Computed values

At the r²SCAN level, Co6Ga2Se7S2 (Cm) shows a density of 5.07 g/cm³, an energy above competing phases of 14 meV/atom and a cohesive energy of 3.85 eV/atom.